PbSi₂Ge₃ (No. 21) by PBE -> distance from Pb to its farthest first-shell neighbor 2.695 Å
ordered PbZr₀.₅Ti₀.₅O₃ (No. 25), +1.2% biaxial strain parallel to (001) by PBE -> distance from Pb to its farthest first-shell neighbor 2.961 Å, out-of-plane strain ε⊥ for the (001) orientation -2.776 %
Pb₆SSe₂Te₃ (No. 5), +0.8% biaxial strain parallel to (100) by PBE -> distance from Pb to its farthest first-shell neighbor 3.452 Å, out-of-plane strain ε⊥ for the (100) orientation -0.648 %
Pb₂SnS₂Se (No. 44), +2% strain applied along the [100] axis by PBEsol -> distance from Pb to its farthest first-shell neighbor 3.064 Å, ⟨ε⊥⟩ -0.640 %
Pb₂Si (No. 44), -1.5% strain applied along the [100] axis by r2SCAN -> distance from Pb to its farthest first-shell neighbor 3.000 Å, ⟨ε⊥⟩ 0.550 %
Cs2Pb2Cl3IBr2 (Pmm2), +2% biaxial strain in the (001) plane by PBEsol -> distance from Pb to its farthest first-shell neighbor 3.122 Å, out-of-plane strain ε⊥ for the (001) orientation -0.687 %
PbHgSSe (Pmm2), at 4.5 GPa by PBEsol -> distance from Pb to its farthest first-shell neighbor 2.867 Å, volume change -9.308 %
Pb₃SnTi₂O₉ (No. 25), +2.4% biaxial strain parallel to (010) by PBE -> distance from Pb to its farthest first-shell neighbor 2.954 Å, out-of-plane strain ε⊥ for the (010) orientation -1.741 %
SnPbSTe (No. 31), -3% biaxial strain parallel to (010) by rev-vdW-DF2 -> distance from Pb to its farthest first-shell neighbor 2.912 Å, out-of-plane strain ε⊥ for the (010) orientation 1.881 %
CaPb₂Zr₃O₉ (No. 38), +1% strain applied along the [010] axis by PBEsol -> distance from Pb to its farthest first-shell neighbor 2.330 Å, ⟨ε⊥⟩ -0.329 %
Pb₂Cd₃S₄Se (No. 44), -0.75% biaxial strain parallel to (001) by PBEsol -> distance from Pb to its farthest first-shell neighbor 2.905 Å, out-of-plane strain ε⊥ for the (001) orientation 1.048 %
SnGe₆Pb (No. 6), -2% biaxial strain parallel to (100) by PBE -> distance from Pb to its farthest first-shell neighbor 2.717 Å, out-of-plane strain ε⊥ for the (100) orientation 1.114 %
PbBr₂ (No. 62), +2% strain applied along the [100] axis by rev-vdW-DF2 -> distance from Pb to its farthest first-shell neighbor 3.063 Å, ⟨ε⊥⟩ -0.401 %
HgPb₂Sn (No. 8), external pressure of 1.5 GPa by PBEsol -> distance from Pb to its farthest first-shell neighbor 3.501 Å, volume change -2.784 %
SrPbTi₂O₆ (No. 44), +1.5% strain applied along the [001] axis by PBE -> distance from Pb to its farthest first-shell neighbor 3.310 Å, ⟨ε⊥⟩ -0.180 %
BaHgPb (No. 12), +4.5% biaxial strain parallel to (001) by r2SCAN -> distance from Pb to its farthest first-shell neighbor 3.391 Å, out-of-plane strain ε⊥ for the (001) orientation -2.073 %